DFT results

We ran r2SCAN ΔSCF on r2SCAN+rVV10 geometries on a C atom (in a molecule with no bond to the surface; bonded to H and 2 C) of intact adsorbed hexafluoroacetylacetone (enol) on amorphous SiO2 surface with OH at an areal density of 4.1 nm⁻² (adsorption density 0.69 nm⁻²) (remark: not checked against measurements; one small patch, and a learned potential made the glass; the surface is metastable, as it has a lower form) and found that its C 1s core-level shift relative to C bonded to H and 2 C in gas-phase Hhfac is -0.67 eV, its initial-state part of the C 1s shift (relative to C bonded to H and 2 C in gaseous Hhfac) is 0.01 eV and its final-state (screening) part of the C 1s shift (relative to C bonded to H and 2 C in gaseous Hhfac) is -0.68 eV.